(110)-oriented zinc-blende boron monophosphide surface in No. 216, 4.8 Å thick film
functional: GGA-PBE
remark: doubtful: it includes the strain energy of another functional's geometry
surface energy σ: 1.99 J/m²